compound & symmetry & system & functional & remark & result \\
\hline
Zr$_3$C$_2$O & C2/m & (010) facet, 14.7 Å film & AM05 & - & density of states within about 0.2 eV of the Fermi level 0.339 states/eV per atom \\
hafnium cobalt germanide HfCoGe$_2$ & P4/nmm & (101) facet, 10.4 Å film & LDA & - & density of states within about 0.2 eV of the Fermi level 0.660 states/eV per atom \\
Ru$_3$Ga$_2$Al intermetallic & Cmmm & (100) facet, 6.3 Å film & r2SCAN & - & density of states within about 0.2 eV of the Fermi level 0.948 states/eV per atom \\
FeCo$_4$ intermetallic & - & (0001)-oriented film, about 8 Å thick ({111} on the underlying cubic axes) & vdW-DF2 & - & density of states within about 0.2 eV of the Fermi level 1.061 states/eV per atom; spin polarisation near the Fermi level -76.12 %; largest spin moment on one atom 2.643 μB \\
scandium iridium boride Sc$_2$Ir$_6$B & Fm$\bar{3}$m & (111) facet, 9.2 Å film & LDA & - & density of states within about 0.2 eV of the Fermi level 0.875 states/eV per atom \\
InSn$_3$ intermetallic & P$\bar{6}$m2 & (11$\bar{2}$0) facet, 8.2 Å film & r2SCAN & - & density of states within about 0.2 eV of the Fermi level 0.438 states/eV per atom \\
yttrium niobium boride YNb$_2$B$_6$ & P6/mmm & (10$\bar{1}$0) facet, 18.8 Å film & r2SCAN & - & density of states within about 0.2 eV of the Fermi level 0.234 states/eV per atom \\
Ba$_2$Cu$_4$Zn$_5$ intermetallic & C2/m & (001) facet, 18.7 Å film & HSE06 & - & density of states within about 0.2 eV of the Fermi level 0.409 states/eV per atom \\
scandium monochloride (ScCl) & R$\bar{3}$m & 2D sheet, 2 layers & vdW-DF-C09 & - & density of states within about 0.2 eV of the Fermi level 1.782 states/eV per atom \\
Sr2Cu3Al6 & P-62m & (10-10) surface, 20.1 Å film & v2-sregTM & doubtful & density of states within about 0.2 eV of the Fermi level 0.349 states/eV per atom \\
titanium niobium nitride TiNb$_2$N$_3$ & P$\bar{6}$m2 & - & r2SCAN+D3(BJ)+SOC & - & density of states within about 0.2 eV of the Fermi level 0.385 states/eV per atom \\
W2Mo2Co & Cm & (010) surface, 9.4 Å film & BEEF-vdW & - & density of states within about 0.2 eV of the Fermi level 1.013 states/eV per atom; spin polarisation near the Fermi level -15.27 %; largest spin moment on one atom 1.365 μB \\
Hf$_2$CN & P4/nmm & (100) facet, 6.4 Å film & HSE06 & - & density of states within about 0.2 eV of the Fermi level 0.377 states/eV per atom \\
hafnium cobalt boride HfCo$_2$B$_2$ & I4/mmm & (100) facet, 5.1 Å film & HSE06 & - & density of states within about 0.2 eV of the Fermi level 0.375 states/eV per atom \\
vanadium (V) & Fd$\bar{3}$m & - & PBEsol & - & density of states within about 0.2 eV of the Fermi level 1.444 states/eV per atom \\
LiBi intermetallic & P4/mmm & (110) facet, 16.5 Å film & vdW-DF-C09 & - & density of states within about 0.2 eV of the Fermi level 0.313 states/eV per atom \\